{"compound": "splitting of Al(CH₃)₃* into Al(CH₃)₂* and CH₃* on the (321) face of molybdenum with preadsorbed aluminum at 5.4 × 10¹⁴ cm⁻²", "system": "slab cell with a surface area of 1.11 nm²", "method": "r²SCAN+rVV10//rev-vdW-DF2", "remark": "the same calculation in rev-vdW-DF2 missed its lab check on clean surfaces' barriers; the barrier may be too low, as DFT didn't follow the whole path; the clean surface's value is doubtful", "coverage-induced shift of the transition-state energy from its clean-surface value, both relative to the gas phase [eV]": 1.04}
{"compound": "reaction chd* → cyclo[CH2CHCHCHCHCH]* + H* on Rh(111) precovered with 1.3 hfac per nm²", "system": "1.57 nm² cell, chd: 1,3-cyclohexadiene, hfac: hexafluoroacetylacetonate", "method": "r²SCAN+rVV10//rev-vdW-DF2", "remark": "the same calculation in rev-vdW-DF2 missed its lab check on clean surfaces' barriers; the slab's lower magnetic state isn't used; the clean surface's cell may differ in width; the clean surface's value is doubtful", "coverage-induced shift of the transition-state energy from its clean-surface value, both relative to the gas phase [eV]": -0.28}
{"compound": "CH₃OH(ads) → CH₃(ads) + OH(ads) on EtCp-precovered Ru(101̄5) (1.8 (EtCp) per nm²)", "system": "slab cell with a surface area of 1.69 nm²", "method": "RPBE//rev-vdW-DF2", "remark": "the clean surface was searched harder than the layer; only an estimate, as no saddle converged; the clean surface's cell may differ in width", "coverage-induced shift of the transition-state energy from its clean-surface value, both relative to the gas phase [eV]": -0.23}